Computed values

compound; space group; system; theory; remark; result
P-4m2 Si3Ge with 3.8×10²⁰ As atoms/cm³ occupying 1.04% of the Si positions; -; ordered alloy, periodic array of neutral dopants, site beside 2 Si and 2 Ge, at the undoped r2SCAN lattice, site symmetry mm2, no spin-orbit coupling; r2SCAN; "the same calculation in HSE06 missed its lab check; another form is close in energy, and other methods may prefer it"; theoretical doping-induced band gap change between the host-like band edges -0.004 eV
a-InGaZnO (In:Ga:Zn = 1:3:6); -; "O atom (bonded to 1 In, 1 Ga and 1 Zn; 1.51 Å from the defect) at interstitial H (charge +1; as a hydroxyl; nearest metals Ga at 2.4 Å, Ga at 2.5 Å, Zn at 2.6 Å, Zn at 2.7 Å and Ga at 2.9 Å)"; LAK on r2SCAN geometries; "such values missed their lab check; a learned potential made the glass"; ¹⁷O quadrupole coupling C_Q (eQV_zz/h) 3.69 MHz
Cu; #225; ordered alloy with aluminum at a site fraction x = 1/16 on the copper sublattice, neutral Cu15Al cell of symmetry Im-3m, in tension along [110], other stresses relaxed; r2SCAN; -; "deformation energy ΔE at 8.1% strain in tension 20.4 meV per atom; deformation energy ΔE at 8.8% strain in tension 22.4 meV per atom; deformation energy ΔE at 10% strain in tension 26.0 meV per atom"
hydroxylated wurtzite ZnO(10-10), with 3.0 terminal OH, 3.0 bridging OH and 3.0 H2O per nm²; -; etch step *Zn + *OH + HF(g) → *Zn-F + H2O(g) (HF turning OH into H2O), 1.34 nm² cell; transition-state theory on HSE06-D3(BJ)//r2SCAN+rVV10; "not checked against measurements; the products lie above the transition state"; "base-10 logarithm of the first-order rate constant in s⁻¹ for reaction of the adsorbed reactant at 25 °C 9.0; base-10 logarithm of the first-order rate constant in s⁻¹ for reaction of the adsorbed reactant at 250 °C 10.5; base-10 logarithm of the first-order rate constant in s⁻¹ for reaction of the adsorbed reactant at 600 °C 11.3"